Relaxed structures from a DFT study of the ligand transfer F* + AlCl2(CH3) → Cl* + AlFCl(CH3), which hands Cl to a top Al atom (originally bonded to 2 O and 2 F) on fluorinated α-Al2O3(0001), with 10.2 F per nm²

They can include metastable forms and reference structures, such as a clean host or a free molecule. Learned potentials proposed many of the starting structures, and made any amorphous part.

A slab (Al57CCl2F28H3O70), relaxed in r2SCAN+rVV10 with the first 42 atoms held:
161
Lattice="12.5758 0 0 -6.2879 10.891 0 0 0 27.5" pbc="T T F"
F 8.126 1.446 6.001
F 3.639 3.002 6.001
F -0.848 4.56 6
F 7.23 6.113 6.001
F 2.74 7.672 6
F -1.755 9.225 6
F 6.331 10.783 6
Al 0.031 0.167 7.603
Al 8.114 1.724 7.604
Al 3.624 3.28 7.603
Al -0.867 4.836 7.604
Al 7.217 6.391 7.604
Al 2.726 7.947 7.604
Al -1.766 9.503 7.603
F 8.436 0.029 8.319
F 3.944 1.584 8.319
F -0.547 3.14 8.318
F 7.538 4.697 8.318
F 3.046 6.253 8.318
F -1.445 7.808 8.318
F 6.639 9.364 8.318
O 11.106 0.622 8.385
O 1.325 1.072 8.357
O 6.614 2.178 8.385
O 9.409 2.628 8.357
O 2.123 3.734 8.385
O 4.918 4.184 8.357
O -2.368 5.29 8.385
O 0.427 5.74 8.357
O 5.716 6.846 8.385
O -4.065 7.295 8.357
O 1.225 8.402 8.385
O 4.02 8.852 8.357
O -3.267 9.957 8.384
O -0.472 10.407 8.357
Al 5.508 1.033 9.221
Al 1.017 2.589 9.221
Al 9.102 4.145 9.221
Al 4.61 5.701 9.221
Al 0.118 7.257 9.221
Al -4.372 8.813 9.221
Al 3.712 10.369 9.221
Al 2.663 0.471 9.541
Al 10.746 2.025 9.544
Al 6.256 3.581 9.543
Al 1.764 5.137 9.542
Al -2.728 6.692 9.543
Al 5.357 8.249 9.542
Al 0.866 9.806 9.542
O 4.29 0.109 10.465
O 6.814 0.524 10.487
O 9.609 0.9 10.47
O -0.203 1.666 10.468
O 2.32 2.083 10.485
O 5.12 2.456 10.464
O 7.883 3.223 10.467
O 10.406 3.637 10.488
O 0.627 4.012 10.467
O 3.389 4.78 10.464
O 5.916 5.195 10.486
O 8.712 5.567 10.469
O -1.101 6.333 10.468
O 1.423 6.749 10.489
O 4.221 7.124 10.468
O 6.984 7.889 10.469
O -3.068 8.305 10.487
O -0.27 8.679 10.467
O 2.493 9.445 10.469
O 5.017 9.861 10.488
O -4.762 10.235 10.466
Al 0.015 0.011 11.294
Al 8.096 1.567 11.3
Al 3.609 3.123 11.294
Al -0.884 4.677 11.295
Al 7.2 6.231 11.297
Al 2.709 7.79 11.296
Al -1.78 9.346 11.291
Al 5.377 1.033 11.823
Al 0.887 2.588 11.82
Al 8.964 4.14 11.825
Al 4.478 5.698 11.818
Al -0.012 7.254 11.82
Al -4.505 8.809 11.818
Al 3.577 10.366 11.822
O 11.153 0.515 12.63
O 1.101 0.93 12.648
O 3.857 1.695 12.63
O 6.673 2.067 12.62
O 2.171 3.626 12.63
O 4.693 4.048 12.637
O -2.321 5.181 12.631
O 5.763 6.739 12.63
O -1.528 7.919 12.644
O 1.275 8.294 12.629
O -3.221 9.852 12.627
O 8.356 0.137 12.66
O 9.19 2.485 12.653
O -0.624 3.252 12.653
O 7.452 4.802 12.659
O 0.205 5.598 12.653
O 2.968 6.363 12.653
O 8.288 7.152 12.651
O 3.798 8.709 12.652
O 6.562 9.474 12.651
O -0.694 10.268 12.653
Al 2.734 0.58 13.57
Al 10.813 2.127 13.579
Al 6.303 3.663 13.6
Al 1.836 5.233 13.578
Al -2.66 6.794 13.575
Al 5.426 8.348 13.577
Al 0.931 9.906 13.587
Al 12.46 0.006 13.887
Al 7.962 1.565 13.895
Al 3.496 3.112 13.889
Al -1.012 4.675 13.889
Al 7.067 6.222 13.889
Al 2.579 7.785 13.89
Al -1.916 9.348 13.881
O 2.371 1.978 14.727
F 5.071 2.57 14.708
O 10.458 3.535 14.737
O 5.961 5.091 14.742
O 1.473 6.642 14.738
O -3.015 8.202 14.732
O 5.067 9.754 14.731
O 6.862 0.431 14.754
F 9.535 1.011 14.811
O -0.423 1.521 14.763
O 7.67 3.08 14.767
F 0.549 4.123 14.816
O 3.171 4.628 14.763
F 8.638 5.684 14.809
O -1.32 6.191 14.763
F 4.143 7.234 14.812
O 6.765 7.742 14.764
F -0.336 8.78 14.762
O 2.272 9.298 14.768
F -4.843 10.347 14.809
O -2.228 10.868 14.759
Al 0.873 2.428 15.507
Al 8.957 3.989 15.513
Al 4.459 5.537 15.516
Al -0.029 7.104 15.508
Al -4.518 8.656 15.503
Al 3.568 10.207 15.513
Al 5.379 0.711 15.655
F -0.723 10.267 16.878
F 0.887 2.656 17.122
F 8.937 4.249 17.123
F 4.443 5.784 17.128
F -0.064 7.391 17.115
F -4.5 8.931 17.112
F 3.585 10.449 17.123
Cl 5.11 2 17.45
Al -0.81 10.828 18.586
H -3.281 10.334 18.884
Cl 7.426 0.054 19.307
C -2.386 10.256 19.505
H -2.29 9.211 19.808
H -2.551 10.843 20.411

A slab (Al57CCl2F28H3O70), relaxed in r2SCAN+rVV10 with the first 42 atoms held:
161
Lattice="12.5758 0 0 -6.2879 10.891 0 0 0 27.5" pbc="T T F"
F 8.126 1.446 6.001
F 3.639 3.002 6.001
F -0.848 4.56 6
F 7.23 6.113 6.001
F 2.74 7.672 6
F -1.755 9.225 6
F 6.331 10.783 6
Al 0.031 0.167 7.603
Al 8.114 1.724 7.604
Al 3.624 3.28 7.603
Al -0.867 4.836 7.604
Al 7.217 6.391 7.604
Al 2.726 7.947 7.604
Al -1.766 9.503 7.603
F 8.436 0.029 8.319
F 3.944 1.584 8.319
F -0.547 3.14 8.318
F 7.538 4.697 8.318
F 3.046 6.253 8.318
F -1.445 7.808 8.318
F 6.639 9.364 8.318
O 11.106 0.622 8.385
O 1.325 1.072 8.357
O 6.614 2.178 8.385
O 9.409 2.628 8.357
O 2.123 3.734 8.385
O 4.918 4.184 8.357
O -2.368 5.29 8.385
O 0.427 5.74 8.357
O 5.716 6.846 8.385
O -4.065 7.295 8.357
O 1.225 8.402 8.385
O 4.02 8.852 8.357
O -3.267 9.957 8.384
O -0.472 10.407 8.357
Al 5.508 1.033 9.221
Al 1.017 2.589 9.221
Al 9.102 4.145 9.221
Al 4.61 5.701 9.221
Al 0.118 7.257 9.221
Al -4.372 8.813 9.221
Al 3.712 10.369 9.221
Al 2.663 0.469 9.542
Al 10.746 2.025 9.543
Al 6.256 3.581 9.543
Al 1.765 5.138 9.542
Al -2.726 6.694 9.542
Al 5.357 8.249 9.543
Al 0.866 9.805 9.542
O 4.287 0.112 10.465
O 6.814 0.527 10.486
O 9.61 0.9 10.47
O -0.203 1.665 10.469
O 2.321 2.081 10.488
O 5.118 2.457 10.468
O 7.883 3.221 10.47
O 10.406 3.638 10.489
O 0.628 4.011 10.466
O 3.392 4.777 10.468
O 5.916 5.193 10.489
O 8.712 5.567 10.468
O -1.1 6.332 10.466
O 1.425 6.747 10.486
O 4.22 7.123 10.468
O 6.983 7.89 10.469
O -3.07 8.307 10.485
O -0.27 8.679 10.464
O 2.493 9.447 10.467
O 5.017 9.862 10.489
O -4.763 10.236 10.468
Al 0.014 0.009 11.296
Al 8.098 1.563 11.298
Al 3.607 3.121 11.295
Al -0.882 4.678 11.293
Al 7.202 6.235 11.295
Al 2.707 7.79 11.295
Al -1.781 9.346 11.294
Al 5.376 1.029 11.818
Al 0.885 2.586 11.82
Al 8.97 4.141 11.82
Al 4.478 5.698 11.82
Al -0.014 7.256 11.823
Al -4.503 8.811 11.821
Al 3.574 10.365 11.825
O 11.152 0.516 12.634
O 6.661 2.07 12.629
O -0.629 3.253 12.647
O 2.174 3.626 12.626
O -2.322 5.186 12.631
O 5.764 6.737 12.629
O -1.534 7.92 12.631
O 1.281 8.29 12.617
O 3.8 8.709 12.65
O -3.219 9.85 12.631
O -0.697 10.271 12.638
O 8.35 0.134 12.659
O 1.102 0.93 12.654
O 3.866 1.695 12.652
O 9.188 2.484 12.653
O 4.698 4.041 12.652
O 7.46 4.807 12.653
O 0.204 5.601 12.651
O 2.969 6.36 12.655
O 8.288 7.153 12.651
O 6.561 9.476 12.654
Al 2.733 0.565 13.579
Al 10.814 2.131 13.578
Al 6.325 3.68 13.577
Al 1.831 5.237 13.579
Al -2.655 6.804 13.575
Al 5.423 8.35 13.578
Al 0.912 9.886 13.599
Al 12.46 0.009 13.892
Al 7.964 1.553 13.89
Al 3.479 3.115 13.887
Al -1.018 4.685 13.887
Al 7.072 6.229 13.888
Al 2.573 7.788 13.887
Al -1.896 9.335 13.891
O 6.858 0.421 14.743
O 2.371 1.975 14.735
O 10.458 3.539 14.736
O 5.964 5.088 14.738
O 1.484 6.648 14.747
O -3.021 8.203 14.733
F -0.326 8.79 14.716
O 5.067 9.758 14.738
F 9.533 1.013 14.817
O -0.422 1.525 14.768
F 5.041 2.565 14.814
O 7.661 3.074 14.758
F 0.564 4.114 14.761
O 3.171 4.628 14.764
F 8.633 5.677 14.811
O -1.321 6.211 14.76
F 4.148 7.239 14.803
O 6.761 7.743 14.762
O 2.277 9.301 14.76
F -4.841 10.347 14.815
O -2.22 10.852 14.762
Al 5.356 0.868 15.517
Al 0.872 2.441 15.508
Al 8.951 3.983 15.511
Al 4.46 5.546 15.503
Al -4.521 8.649 15.513
Al 3.563 10.208 15.511
Al 0.01 6.94 15.654
F 0.149 5.598 16.873
F 5.331 1.109 17.129
F 0.868 2.743 17.113
F 8.925 4.216 17.122
F 4.408 5.825 17.111
F -4.538 8.884 17.125
F 3.533 10.43 17.126
Cl 0.043 8.256 17.45
Al 0.138 6.166 18.582
H 2.663 6.154 18.843
Cl -1.782 5.88 19.332
C 1.808 5.905 19.474
H 1.911 4.857 19.768
H 1.872 6.505 20.384

A slab (Al57CCl2F28H3O70), relaxed in r2SCAN+rVV10 with the first 42 atoms held:
161
Lattice="12.5758 0 0 -6.2879 10.891 0 0 0 27.5" pbc="T T F"
F 8.126 1.446 6.001
F 3.639 3.002 6.001
F -0.848 4.56 6
F 7.23 6.113 6.001
F 2.74 7.672 6
F -1.755 9.225 6
F 6.331 10.783 6
Al 0.031 0.167 7.603
Al 8.114 1.724 7.604
Al 3.624 3.28 7.603
Al -0.867 4.836 7.604
Al 7.217 6.391 7.604
Al 2.726 7.947 7.604
Al -1.766 9.503 7.603
F 8.436 0.029 8.319
F 3.944 1.584 8.319
F -0.547 3.14 8.318
F 7.538 4.697 8.318
F 3.046 6.253 8.318
F -1.445 7.808 8.318
F 6.639 9.364 8.318
O 11.106 0.622 8.385
O 1.325 1.072 8.357
O 6.614 2.178 8.385
O 9.409 2.628 8.357
O 2.123 3.734 8.385
O 4.918 4.184 8.357
O -2.368 5.29 8.385
O 0.427 5.74 8.357
O 5.716 6.846 8.385
O -4.065 7.295 8.357
O 1.225 8.402 8.385
O 4.02 8.852 8.357
O -3.267 9.957 8.384
O -0.472 10.407 8.357
Al 5.508 1.033 9.221
Al 1.017 2.589 9.221
Al 9.102 4.145 9.221
Al 4.61 5.701 9.221
Al 0.118 7.257 9.221
Al -4.372 8.813 9.221
Al 3.712 10.369 9.221
Al 2.663 0.47 9.542
Al 10.746 2.025 9.543
Al 6.256 3.582 9.542
Al 1.765 5.138 9.541
Al -2.728 6.693 9.543
Al 5.358 8.249 9.543
Al 0.866 9.806 9.543
O 4.29 0.107 10.467
O 6.814 0.523 10.487
O 9.608 0.899 10.47
O -0.203 1.665 10.468
O 2.321 2.083 10.484
O 5.12 2.455 10.463
O 7.884 3.224 10.466
O 10.407 3.637 10.487
O 0.627 4.012 10.466
O 3.389 4.781 10.462
O 5.916 5.196 10.485
O 8.712 5.568 10.469
O -1.101 6.334 10.468
O 1.423 6.75 10.489
O 4.221 7.126 10.468
O 6.984 7.889 10.47
O -3.068 8.305 10.489
O -0.27 8.679 10.468
O 2.493 9.445 10.47
O 5.017 9.861 10.489
O -4.762 10.235 10.468
Al 0.015 0.01 11.295
Al 8.095 1.569 11.298
Al 3.609 3.124 11.29
Al -0.884 4.676 11.293
Al 7.201 6.231 11.298
Al 2.71 7.79 11.296
Al -1.781 9.345 11.294
Al 5.378 1.032 11.823
Al 0.887 2.586 11.819
Al 8.963 4.141 11.824
Al 4.479 5.7 11.817
Al -0.012 7.254 11.821
Al -4.505 8.809 11.82
Al 3.576 10.367 11.823
O 11.152 0.514 12.632
O 1.102 0.929 12.649
O 3.858 1.692 12.63
O 6.676 2.07 12.612
O 2.172 3.625 12.627
O 4.693 4.05 12.63
O -2.322 5.18 12.628
O 0.205 5.595 12.65
O 2.969 6.366 12.65
O 5.763 6.741 12.632
O -1.526 7.918 12.649
O 1.272 8.296 12.632
O -3.219 9.85 12.632
O 8.355 0.138 12.663
O 9.19 2.486 12.651
O -0.624 3.25 12.652
O 7.452 4.803 12.657
O 8.289 7.153 12.652
O 3.797 8.711 12.656
O 6.56 9.474 12.655
O -0.694 10.266 12.659
Al 2.735 0.576 13.572
Al 10.812 2.126 13.579
Al 6.303 3.667 13.595
Al 1.838 5.232 13.572
Al -2.661 6.791 13.576
Al 5.425 8.349 13.582
Al 0.929 9.91 13.589
Al 12.46 0.007 13.89
Al 7.959 1.569 13.892
Al 3.498 3.111 13.883
Al -1.013 4.67 13.886
Al 7.068 6.225 13.892
Al 2.577 7.786 13.89
Al -1.914 9.342 13.889
O 2.378 1.977 14.726
F 5.089 2.579 14.678
O 10.458 3.531 14.736
O 5.96 5.093 14.739
O 1.476 6.638 14.729
O -3.018 8.198 14.735
O 5.063 9.757 14.739
O 6.848 0.443 14.752
F 9.532 1.014 14.808
O -0.419 1.522 14.765
O 7.669 3.082 14.768
F 0.55 4.121 14.815
O 3.172 4.626 14.756
F 8.637 5.681 14.808
O -1.324 6.184 14.757
F 4.141 7.234 14.817
O 6.766 7.745 14.768
F -0.342 8.771 14.796
O 2.266 9.3 14.77
F -4.841 10.349 14.806
O -2.225 10.857 14.772
Al 0.88 2.428 15.506
Al 8.96 3.988 15.517
Al 4.457 5.533 15.515
Al -0.026 7.077 15.509
Al -4.516 8.659 15.51
Al 3.56 10.213 15.514
Al 5.363 0.746 15.653
F 4.811 1.875 16.915
F 0.91 2.655 17.122
F 8.952 4.25 17.125
F 4.428 5.757 17.13
F -0.027 7.253 17.129
F -4.5 8.962 17.114
F 3.534 10.484 17.121
Cl -0.534 10.271 17.45
Al 4.96 1.196 18.616
H 2.63 0.228 18.771
C 3.23 0.906 19.382
Cl 6.604 2.195 19.422
H 2.681 1.846 19.472
H 3.3 0.471 20.382

A slab (Al57CCl2F28H3O70), relaxed in r2SCAN+rVV10 with the first 42 atoms held:
161
Lattice="12.5758 0 0 -6.2879 10.891 0 0 0 27.5" pbc="T T F"
F 8.126 1.446 6.001
F 3.639 3.002 6.001
F -0.848 4.56 6
F 7.23 6.113 6.001
F 2.74 7.672 6
F -1.755 9.225 6
F 6.331 10.783 6
Al 0.031 0.167 7.603
Al 8.114 1.724 7.604
Al 3.624 3.28 7.603
Al -0.867 4.836 7.604
Al 7.217 6.391 7.604
Al 2.726 7.947 7.604
Al -1.766 9.503 7.603
F 8.436 0.029 8.319
F 3.944 1.584 8.319
F -0.547 3.14 8.318
F 7.538 4.697 8.318
F 3.046 6.253 8.318
F -1.445 7.808 8.318
F 6.639 9.364 8.318
O 11.106 0.622 8.385
O 1.325 1.072 8.357
O 6.614 2.178 8.385
O 9.409 2.628 8.357
O 2.123 3.734 8.385
O 4.918 4.184 8.357
O -2.368 5.29 8.385
O 0.427 5.74 8.357
O 5.716 6.846 8.385
O -4.065 7.295 8.357
O 1.225 8.402 8.385
O 4.02 8.852 8.357
O -3.267 9.957 8.384
O -0.472 10.407 8.357
Al 5.508 1.033 9.221
Al 1.017 2.589 9.221
Al 9.102 4.145 9.221
Al 4.61 5.701 9.221
Al 0.118 7.257 9.221
Al -4.372 8.813 9.221
Al 3.712 10.369 9.221
Al 2.664 0.473 9.541
Al 10.749 2.029 9.542
Al 6.252 3.58 9.546
Al 1.763 5.136 9.546
Al -2.725 6.692 9.54
Al 5.355 8.247 9.543
Al 0.868 9.806 9.54
O 4.288 0.109 10.47
O 6.814 0.526 10.486
O 9.613 0.9 10.465
O -0.202 1.664 10.466
O 2.323 2.079 10.49
O 5.114 2.454 10.471
O 7.883 3.223 10.466
O 10.407 3.641 10.486
O 0.629 4.01 10.467
O 3.389 4.778 10.47
O 5.914 5.192 10.488
O 8.712 5.57 10.469
O -1.105 6.339 10.459
O 1.426 6.753 10.48
O 4.221 7.123 10.472
O 6.984 7.887 10.471
O -3.07 8.306 10.491
O -0.27 8.682 10.465
O 2.495 9.445 10.466
O 5.019 9.861 10.488
O -4.76 10.233 10.468
Al 0.018 0.013 11.285
Al 8.102 1.568 11.29
Al 3.601 3.124 11.313
Al -0.88 4.683 11.302
Al 7.198 6.227 11.292
Al 2.707 7.785 11.296
Al -1.779 9.345 11.291
Al 5.375 1.035 11.819
Al 0.884 2.589 11.833
Al 8.977 4.139 11.822
Al 4.463 5.692 11.831
Al -0.011 7.255 11.813
Al -4.502 8.807 11.814
Al 3.58 10.367 11.813
O 8.361 0.141 12.643
O 11.152 0.516 12.63
O 6.664 2.072 12.622
O 9.192 2.485 12.65
O -0.632 3.247 12.639
O 2.18 3.612 12.634
O 7.459 4.805 12.65
O -2.318 5.178 12.632
O 0.198 5.619 12.619
O 5.764 6.735 12.634
O -1.525 7.923 12.649
O 1.274 8.3 12.622
O 3.799 8.71 12.647
O -3.218 9.843 12.64
O -0.693 10.267 12.646
O 1.103 0.922 12.651
O 3.865 1.69 12.664
O 4.693 4.04 12.653
O 2.954 6.356 12.665
O 8.291 7.158 12.666
O 6.558 9.463 12.653
Al 2.738 0.569 13.577
Al 10.834 2.138 13.597
Al 6.31 3.676 13.576
Al 1.791 5.217 13.63
Al -2.643 6.778 13.568
Al 5.41 8.341 13.57
Al 0.94 9.906 13.568
Al 12.447 0.01 13.865
Al 7.975 1.569 13.876
Al 3.439 3.108 13.925
Al -0.98 4.667 13.907
Al 7.073 6.213 13.883
Al 2.574 7.78 13.885
Al -1.887 9.342 13.884
O 6.869 0.421 14.716
O 10.458 3.535 14.739
F 0.583 4.235 14.675
O 5.969 5.084 14.737
O 5.079 9.747 14.742
F 9.539 1.018 14.794
O -0.413 1.5 14.786
O 2.367 1.933 14.783
F 5.043 2.563 14.79
O 7.662 3.077 14.757
O 3.184 4.635 14.78
F 8.636 5.684 14.807
O -1.325 6.196 14.757
O 1.476 6.671 14.753
F 4.156 7.242 14.796
O 6.759 7.725 14.785
O -2.995 8.195 14.755
F -0.337 8.792 14.798
O 2.282 9.306 14.751
F -4.821 10.308 14.758
O -2.205 10.844 14.78
Al -4.513 8.656 15.409
Al 5.383 0.876 15.52
Al 8.956 3.983 15.508
Al 4.471 5.544 15.515
Al -0.032 7.086 15.524
Al 3.565 10.223 15.488
Al 0.919 2.087 15.802
F 1.013 0.66 16.931
F 0.779 3.229 16.975
F 8.916 4.271 17.114
F 4.515 5.877 17.112
F -0.107 7.401 17.122
F -4.573 9.061 17.069
F 3.55 10.527 17.092
Cl 5.473 1.249 17.545
Al -5.152 10.378 18.273
H 5.242 9.05 18.354
C 5.778 9.74 19.008
H 5.085 10.547 19.249
Cl -3.468 10.864 19.389
H 5.998 9.207 19.936

A slab (Al57CCl2F28H3O70), relaxed in r2SCAN+rVV10 with the first 42 atoms held:
161
Lattice="12.5758 0 0 -6.2879 10.891 0 0 0 27.5" pbc="T T F"
F 8.126 1.446 6.001
F 3.639 3.002 6.001
F -0.848 4.56 6
F 7.23 6.113 6.001
F 2.74 7.672 6
F -1.755 9.225 6
F 6.331 10.783 6
Al 0.031 0.167 7.603
Al 8.114 1.724 7.604
Al 3.624 3.28 7.603
Al -0.867 4.836 7.604
Al 7.217 6.391 7.604
Al 2.726 7.947 7.604
Al -1.766 9.503 7.603
F 8.436 0.029 8.319
F 3.944 1.584 8.319
F -0.547 3.14 8.318
F 7.538 4.697 8.318
F 3.046 6.253 8.318
F -1.445 7.808 8.318
F 6.639 9.364 8.318
O 11.106 0.622 8.385
O 1.325 1.072 8.357
O 6.614 2.178 8.385
O 9.409 2.628 8.357
O 2.123 3.734 8.385
O 4.918 4.184 8.357
O -2.368 5.29 8.385
O 0.427 5.74 8.357
O 5.716 6.846 8.385
O -4.065 7.295 8.357
O 1.225 8.402 8.385
O 4.02 8.852 8.357
O -3.267 9.957 8.384
O -0.472 10.407 8.357
Al 5.508 1.033 9.221
Al 1.017 2.589 9.221
Al 9.102 4.145 9.221
Al 4.61 5.701 9.221
Al 0.118 7.257 9.221
Al -4.372 8.813 9.221
Al 3.712 10.369 9.221
Al 2.665 0.473 9.538
Al 10.747 2.029 9.541
Al 6.251 3.58 9.547
Al 1.765 5.137 9.546
Al -2.726 6.692 9.54
Al 5.356 8.247 9.541
Al 0.867 9.805 9.543
O 4.29 0.11 10.47
O 6.816 0.525 10.491
O 9.608 0.9 10.469
O -0.203 1.665 10.462
O 2.323 2.08 10.49
O 5.115 2.452 10.476
O 7.882 3.219 10.471
O 10.404 3.639 10.487
O 0.63 4.012 10.466
O 3.388 4.776 10.474
O 5.913 5.19 10.485
O 8.711 5.566 10.464
O -1.103 6.341 10.459
O 1.426 6.757 10.486
O 4.219 7.123 10.471
O 6.983 7.888 10.462
O -3.067 8.306 10.486
O -0.267 8.683 10.471
O 2.493 9.445 10.474
O 5.015 9.861 10.485
O -4.757 10.234 10.458
Al 0.022 0.01 11.27
Al 8.098 1.568 11.296
Al 3.602 3.121 11.32
Al -0.881 4.688 11.299
Al 7.198 6.229 11.286
Al 2.71 7.783 11.302
Al -1.78 9.345 11.294
Al 5.369 1.031 11.825
Al 0.886 2.592 11.826
Al 8.974 4.143 11.822
Al 4.461 5.686 11.83
Al -0.009 7.26 11.82
Al -4.497 8.804 11.809
Al 3.579 10.367 11.814
O 11.145 0.521 12.624
O 1.103 0.925 12.637
O 6.661 2.065 12.634
O -0.632 3.263 12.624
O 2.175 3.61 12.641
O 7.455 4.799 12.647
O -2.318 5.183 12.628
O 0.2 5.623 12.625
O 5.762 6.73 12.619
O 8.287 7.152 12.639
O -1.525 7.921 12.649
O 1.279 8.305 12.647
O 6.564 9.474 12.622
O -3.215 9.845 12.626
O 8.367 0.134 12.677
O 3.859 1.687 12.673
O 9.188 2.479 12.66
O 4.692 4.034 12.657
O 2.955 6.356 12.668
O 3.799 8.711 12.657
O -0.691 10.267 12.651
Al 5.441 8.339 13.542
Al 2.729 0.553 13.585
Al 10.839 2.159 13.561
Al 6.309 3.679 13.577
Al 1.791 5.214 13.635
Al -2.661 6.785 13.574
Al 0.925 9.903 13.588
Al 12.474 0.025 13.841
Al 7.963 1.566 13.892
Al 3.426 3.092 13.938
Al -0.988 4.68 13.903
Al 7.072 6.219 13.877
Al 2.584 7.774 13.898
Al -1.907 9.331 13.885
O 6.861 0.418 14.744
O -0.434 1.531 14.736
O 10.445 3.542 14.729
F 0.565 4.224 14.686
O 5.967 5.085 14.734
O 6.762 7.736 14.744
O -3.019 8.197 14.735
O 5.11 9.749 14.696
O 2.345 1.911 14.787
F 5.03 2.551 14.821
O 7.659 3.075 14.768
O 3.181 4.629 14.778
F 8.643 5.692 14.766
O -1.328 6.202 14.763
O 1.476 6.668 14.759
F 4.153 7.24 14.807
F -0.332 8.796 14.796
O 2.299 9.3 14.812
F -4.829 10.324 14.762
O -2.211 10.837 14.768
F 9.509 0.996 14.891
Al 3.625 10.22 15.421
Al 5.357 0.86 15.531
Al 8.949 4.002 15.512
Al 4.468 5.539 15.515
Al -0.034 7.087 15.527
Al -4.525 8.642 15.493
Al 0.883 2.113 15.785
F 0.494 0.714 16.941
F 1.053 3.242 16.968
F 8.807 4.43 17.08
F 4.489 5.86 17.116
F -0.068 7.43 17.122
F -4.615 8.923 17.1
F 4.116 10.456 17.054
Cl 5.358 1.118 17.583
Al 11.71 0.469 18.079
Cl 10.714 2.321 18.102
H 6.303 9.269 19.167
C 5.886 10.211 19.53
H 5.022 9.983 20.157
H -5.934 10.674 20.168
